Calculated properties

RbLiCd₃O₄ (Cm, No. 8) | r2SCAN meta-GGA | hole effective mass m_h* at 2° from the (100) normal: 2.9 m_0 | hole effective mass along the b axis: 3.2 m_0 | hole band mass in a direction inclined at 2° to [001]: 4.1 m_0
C₁₅H₁₅BF₄N₂ (P2₁, No. 4) | r²SCAN+rVV10 | hole eff. mass (a direction): 2.3 m_0 | hole effective mass along the b axis: 11 m_0 | effective hole mass along the ab-plane normal: 41 m_0